Compound & Symmetry & System & Method & Remark & Result \\
\hline
hexagonal ordered Pd2Ge0.5Si0.5 & P-6m2 & at a pressure of 4.5 GPa & DFT-PBE & - & mean density of states in a window of roughly ±0.2 eV centred on EF 0.491 states/eV per atom \\
trigonal V2SSe2 & P-3m1 & at a pressure of 1 GPa & PBE+D3(BJ) & doubtful & mean density of states in a window of roughly ±0.2 eV centred on EF 0.607 states/eV per atom; spin polarization near the Fermi level 77.19 % \\
rhombohedral MnHgSSe & R3m & - & DFT (LDA) & not the ground state; doubtful & mean density of states in a window of roughly ±0.2 eV centred on EF 0.379 states/eV per atom \\
orthorhombic Fe2Co2PdNi3 & Pmm2 & - & MS2 & - & mean density of states in a window of roughly ±0.2 eV centred on EF 0.460 states/eV per atom; spin polarization near the Fermi level -38.98 %; largest local spin magnetic moment μ_spin 3.076 Bohr magnetons \\
RuNbO4 & Cmmm & - & DFT-r2SCAN & - & mean density of states in a window of roughly ±0.2 eV centred on EF 0.355 states/eV per atom; spin polarization near the Fermi level -68.39 %; largest local spin magnetic moment μ_spin 0.745 Bohr magnetons \\
hexagonal MnNiP & P-62m & (10-10) biaxial strain, ε = +2.4% & DFT-PBEsol & - & mean density of states in a window of roughly ±0.2 eV centred on EF 0.603 states/eV per atom; spin polarization near the Fermi level -57.40 %; largest local spin magnetic moment μ_spin 2.372 Bohr magnetons; mean in-plane stress σ∥ (positive = tensile) 7.102 GPa \\
monoclinic ZrVSe2Te2 & Pm & +6.75% [010]/[001] shear strain & PBE+D3(BJ) & - & mean density of states in a window of roughly ±0.2 eV centred on EF 0.531 states/eV per atom; spin polarization near the Fermi level 57.09 %; largest local spin magnetic moment μ_spin 1.343 Bohr magnetons; strain-induced change in total energy 10.19 meV atom⁻¹; shear component of the stress tensor 1.978 GPa \\
Ni6GeSi2 & P31m & on the lattice of Pd6GeSi2 & DFT-PBEsol & doubtful & mean density of states in a window of roughly ±0.2 eV centred on EF 0.361 states/eV per atom \\
tetragonal WSi2 & I4/mmm & -3.6% biaxial strain in the (001) plane & DFT-PBE & - & mean density of states in a window of roughly ±0.2 eV centred on EF 0.128 states/eV per atom; strain-induced change in total energy 60.93 meV atom⁻¹; mean in-plane stress σ∥ (positive = tensile) -20.91 GPa \\
monoclinic CuAl7 & C2/m & at a pressure of 3 GPa & DFT-PBE & - & mean density of states in a window of roughly ±0.2 eV centred on EF 0.366 states/eV per atom \\
rhombohedral ZnGeAs2 & R3m & - & AM05 & - & mean density of states in a window of roughly ±0.2 eV centred on EF 0.160 states/eV per atom; average Fermi velocity 4.708 10⁵ m/s \\
Pt2Ir2SiGe3 & Pm & - & DFT-r2SCAN & - & mean density of states in a window of roughly ±0.2 eV centred on EF 0.138 states/eV per atom \\
Ag3Sn4 & I4/mmm & - & DFT-PBEsol & - & mean density of states in a window of roughly ±0.2 eV centred on EF 0.407 states/eV per atom \\
alpha-WB & - & (001) biaxial strain, ε = +1.6% & DFT (LDA) & - & mean density of states in a window of roughly ±0.2 eV centred on EF 0.311 states/eV per atom \\
FeB-type TiSi & Pnma & - & LAK & - & mean density of states in a window of roughly ±0.2 eV centred on EF 0.258 states/eV per atom \\
rhombohedral Ba2LaIrO6 & R-3 & (0001) biaxial strain, ε = +1.2% & rSCAN & - & mean density of states in a window of roughly ±0.2 eV centred on EF 0.305 states/eV per atom; spin polarization near the Fermi level -99.99 %; largest local spin magnetic moment μ_spin 1.206 Bohr magnetons \\